First-principles data

[r2SCAN ΔSCF on r2SCAN+rVV10 geometries] clean Ir(111) surface, surface Ir atom (bonded to H and 9 Ir, and to Si of the adsorbate; 0.2 Å above the adsorbate-free surface's top heavy atom; one of 3 alike) beside reacted SiH4 (split into SiH (on Ir) and 3 × H (on Ir)), coverage 0.98 per nm² (remark: its lab check passed, but had no case like this; other products may be lower): binding energy of the Ir 4f7/2 photoemission line (zero at the Fermi level, calibrated using one measured line) = 60.79 eV, Ir 4f7/2 relative binding energy (substrate line set to zero) = -0.02 eV, initial-state contribution to the substrate-referenced iridium 4f7/2 binding-energy shift = -0.29 eV, relaxation contribution to the Ir 4f7/2 chemical shift with respect to the substrate peak = 0.27 eV